{"compound": "CaNd2Te8Se2", "space_group": "P-4m2, No. 115", "method": "r2SCAN meta-GGA", "spin polarisation of the current, negative for the minority spin [%]": 0.00, "lowest plasma frequency of any direction [eV]": 0.24, "highest plasma frequency of any direction [eV]": 8.62, "resistivity times mean free path [10⁻¹⁶ Ω m²]": 16.0, "resistivity times mean free path, along the best axis [10⁻¹⁶ Ω m²]": 10.7, "root-mean-square Fermi velocity [10⁵ m/s]": 15.48}
{"compound": "Ag3Cd2In", "space_group": "P2/c, No. 13", "method": "r2SCAN meta-GGA", "spin polarisation of the current, negative for the minority spin [%]": 0.00, "lowest plasma frequency of any direction [eV]": 7.43, "highest plasma frequency of any direction [eV]": 7.81, "resistivity times mean free path [10⁻¹⁶ Ω m²]": 11.3, "resistivity times mean free path, along the best axis [10⁻¹⁶ Ω m²]": 10.7, "resistivity times mean free path, along the worst axis [10⁻¹⁶ Ω m²]": 12.3}
{"compound": "Ag4Sn", "space_group": "R-3m", "method": "r2SCAN+rVV10", "spin polarisation of the current, negative for the minority spin [%]": 0.00, "root-mean-square Fermi velocity [10⁵ m/s]": 13.17, "lowest plasma frequency of any direction [eV]": 7.56, "resistivity times mean free path [10⁻¹⁶ Ω m²]": 10.2, "resistivity times mean free path, along the best axis [10⁻¹⁶ Ω m²]": 9.5, "resistivity times mean free path, along the worst axis [10⁻¹⁶ Ω m²]": 11.8}
{"compound": "Ti3VRu", "space_group": "R3m, No. 160", "method": "r2SCAN meta-GGA", "spin polarisation of the current, negative for the minority spin [%]": 0.00, "lowest plasma frequency of any direction [eV]": 2.08, "highest plasma frequency of any direction [eV]": 2.80, "resistivity times mean free path [10⁻¹⁶ Ω m²]": 19.9, "resistivity times mean free path, along the best axis [10⁻¹⁶ Ω m²]": 17.3, "resistivity times mean free path, along the worst axis [10⁻¹⁶ Ω m²]": 28.5}
{"compound": "Cu2SeS", "space_group": "P-4m2, No. 115", "method": "r2SCAN+rVV10", "spin polarisation of the current, negative for the minority spin [%]": 0.00, "root-mean-square Fermi velocity [10⁵ m/s]": 4.92, "lowest plasma frequency of any direction [eV]": 4.67, "resistivity times mean free path [10⁻¹⁶ Ω m²]": 9.6, "resistivity times mean free path, along the best axis [10⁻¹⁶ Ω m²]": 8.8, "resistivity times mean free path, along the worst axis [10⁻¹⁶ Ω m²]": 11.9}
{"compound": "CsCaLaNi6P6", "space_group": "P4/nmm, No. 129", "method": "r2SCAN meta-GGA", "spin polarisation of the current, negative for the minority spin [%]": 0.00, "lowest plasma frequency of any direction [eV]": 0.48, "highest plasma frequency of any direction [eV]": 4.50, "resistivity times mean free path [10⁻¹⁶ Ω m²]": 16.3, "resistivity times mean free path, along the best axis [10⁻¹⁶ Ω m²]": 11.0, "resistivity times mean free path, along the worst axis [10⁻¹⁶ Ω m²]": 635.9}
{"compound": "CsSn2Cl6", "space_group": "Fm-3m, No. 225", "method": "r2SCAN+rVV10", "spin polarisation of the current, negative for the minority spin [%]": 0.00, "root-mean-square Fermi velocity [10⁵ m/s]": 8.31, "lowest plasma frequency of any direction [eV]": 2.83, "resistivity times mean free path [10⁻¹⁶ Ω m²]": 51.5, "resistivity times mean free path, along the best axis [10⁻¹⁶ Ω m²]": 51.5, "resistivity times mean free path, along the worst axis [10⁻¹⁶ Ω m²]": 51.5}
{"compound": "D03 TaW3", "method": "r2SCAN meta-GGA", "spin polarisation of the current, negative for the minority spin [%]": 0.00, "lowest plasma frequency of any direction [eV]": 6.94, "highest plasma frequency of any direction [eV]": 6.94, "resistivity times mean free path [10⁻¹⁶ Ω m²]": 9.8, "resistivity times mean free path, along the best axis [10⁻¹⁶ Ω m²]": 9.8, "resistivity times mean free path, along the worst axis [10⁻¹⁶ Ω m²]": 9.8}
{"compound": "TlIn3F6", "space_group": "P4/mmm, No. 123", "method": "r2SCAN+rVV10", "spin polarisation of the current, negative for the minority spin [%]": 0.00, "root-mean-square Fermi velocity [10⁵ m/s]": 4.23, "lowest plasma frequency of any direction [eV]": 1.18, "resistivity times mean free path [10⁻¹⁶ Ω m²]": 41.4, "resistivity times mean free path, along the best axis [10⁻¹⁶ Ω m²]": 30.5, "resistivity times mean free path, along the worst axis [10⁻¹⁶ Ω m²]": 143.7}
{"compound": "LuTaC2", "space_group": "R-3m, No. 166", "method": "r2SCAN meta-GGA", "spin polarisation of the current, negative for the minority spin [%]": 0.00, "lowest plasma frequency of any direction [eV]": 3.53, "highest plasma frequency of any direction [eV]": 3.64, "resistivity times mean free path [10⁻¹⁶ Ω m²]": 27.3, "resistivity times mean free path, along the best axis [10⁻¹⁶ Ω m²]": 25.4, "resistivity times mean free path, along the worst axis [10⁻¹⁶ Ω m²]": 28.3}
{"compound": "HfZr2Pd", "space_group": "P4/nmm, No. 129", "method": "r2SCAN meta-GGA", "spin polarisation of the current, negative for the minority spin [%]": 0.00, "lowest plasma frequency of any direction [eV]": 3.11, "highest plasma frequency of any direction [eV]": 4.18, "resistivity times mean free path [10⁻¹⁶ Ω m²]": 12.7, "resistivity times mean free path, along the best axis [10⁻¹⁶ Ω m²]": 10.6, "resistivity times mean free path, along the worst axis [10⁻¹⁶ Ω m²]": 20.6}
{"compound": "TiPdSb", "space_group": "F-43m, No. 216", "method": "r2SCAN meta-GGA", "spin polarisation of the current, negative for the minority spin [%]": 0.00, "lowest plasma frequency of any direction [eV]": 1.26, "highest plasma frequency of any direction [eV]": 1.26, "resistivity times mean free path [10⁻¹⁶ Ω m²]": 44.9, "resistivity times mean free path, along the best axis [10⁻¹⁶ Ω m²]": 44.9, "resistivity times mean free path, along the worst axis [10⁻¹⁶ Ω m²]": 44.9}